Simulation summary

Crystal & Symmetry & Theory & Stiffness matrix element C$_{11}$ [GPa] & Stiffness matrix element C$_{12}$ [GPa] & Stiffness matrix element C$_{13}$ [GPa] & Stiffness matrix element C$_{33}$ [GPa] & Stiffness matrix element C$_{44}$ [GPa] & Stiffness matrix element C$_{14}$ [GPa] \\
\hline
Hf$_3$Nb$_3$Sn$_2$ & R32, no. 155 & r2SCAN & 167 & 115 & 133 & 137 & 53.5 & 33.8 \\